DFT results

With G₀W₀@r2SCAN, with spin-orbit coupling where it matters, at 300 K, we obtain for Dy2TeS2 (Immm) (start: r²SCAN, carriers: holes) (remark: without spin-orbit coupling) a density-of-states mass of the holes by G0W0 of 0.85 mₑ.